DFT results

Within r²SCAN+rVV10, the MgCd7Te8 (110) surface in F-43m, No. 216 (outermost layer MgCd3Te4, subsurface Cd4Te4 and, on the other side, outermost layer Cd4Te4, subsurface MgCd3Te4) is found to have a mean surface energy of 0.39 J/m² and a mean tensile surface stress averaged over directions of 0.3 N/m. La-site Mg in SrLa2O4 in Fd-3m, No. 227 was studied in r²SCAN with HSE06 band edges (remark: further charges may be stable), where its zero phonon line (electron capture at charge 0) equals 3.99 eV, its relaxation energy (electron capture at charge 0) equals 1.08 eV, its mean phonon energy (electron capture at charge 0) equals 43 meV, its lower bound on the Huang Rhys factor (electron capture at charge 0) equals 25.3, its classical barrier to nonradiative capture (electron capture at charge 0) equals 1.95 eV and its emission peak if radiative (electron capture at charge 0) equals 2.91 eV. the V2Te9 (110) surface in C2/c, No. 15 (outermost layer 2 Te, subsurface V) was studied in r²SCAN+rVV10, where its calculated gap at face equals 0.45 eV. Within r²SCAN+rVV10 with HSE06 band edges, Se-site Cl in GeAsSe in Pnna, No. 52 is found to have a transition level above valence band (+1/0) of 1.43 eV, a transition level below conduction band (+1/0) of 0.84 eV, a transition level above valence band (0/-1) of 1.51 eV and a transition level below conduction band (0/-1) of 0.76 eV. Within r²SCAN with HSE06 band edges, a H interstitial defect in KNaLaNbO5 in P4/nmm, No. 129 is found to have a transition level above valence band (+1/-1) of 3.31 eV and a transition level below conduction band (+1/-1) of 1.76 eV. Within r²SCAN+rVV10, the Cd4TeSe3 (100) surface in P-43m, No. 215 (outermost layer a half layer of Cd, subsurface 2 Se, from the bulk band edges) is found to have an electron affinity of 4.7 eV. Within r2SCAN, the (01-12) surface of akimotoite (magnesium metasilicate) in R-3, No. 148 (outermost layer O, subsurface O and Mg, from the bulk band edges) is found to have an electron affinity of 0.1 eV. Within HSE06, the (20-1) surface of Ga2Se5 in C2/m (ending in Se over Se and Ga, from the bulk band edges) is found to have an ionization energy of 5.8 eV. Within r2SCAN, the Sr2CaPd4Sb3 (100) surface in P-4m2, No. 115 (outermost layer SrCaPd2Sb, subsurface SrPd2Sb2) is found to have a work function of 3.2 eV. Within r2SCAN, a defect pair of In-site Sn and In-site W in IGZO (InGaZnO4) in P2/m, No. 10 (ordered alloy phase) (remark: Sn_In–W_In(+4) may not be converged) is found to have a transition level above valence band (+4/+3) of 1.03 eV. Within HSE06, the LiSr4Si4N8F (110) surface in P4nc, No. 104 (outermost layer a half layer of N, subsurface Si, from the bulk band edges) is found to have an ionization energy of 4.6 eV. Sn-site Al in Ag2BeSnSe4 in I-4, No. 82 was studied in HSE06, where its transition level above valence band (0/-1) equals 0.06 eV and its transition level below conduction band (0/-1) equals 1.37 eV. Within r²SCAN with HSE06 band edges, Mg-site Fe in MgHgS2 in P3m1, No. 156 (under the most favorable growth conditions for the defect) is found to have a formation energy with Fermi level at valence band top (charge +1) of -0.62 eV, a formation energy with Fermi level at valence band top (charge 0) of 0.35 eV and a formation energy with Fermi level at valence band top (charge -1) of 2.71 eV. Within r2SCAN, the NbFe6Ge6 (0001) surface in P6/mmm, No. 191 (outermost layer a half layer of Ge, subsurface Ge) is found to have a tensile surface stress averaged over directions of 2.6 N/m. An In antisite on the Sc site in ScInS2 in R-3m, No. 166 (under the most favorable growth conditions for the defect) was studied in r²SCAN with HSE06 band edges, where its formation energy with Fermi level in mid gap equals 0.50 eV. The (110) surface of CoF2 in P42/mnm (ending in F over Co2F2, from the bulk band edges) was studied in r²SCAN+U, where its ionization energy equals 7.6 eV.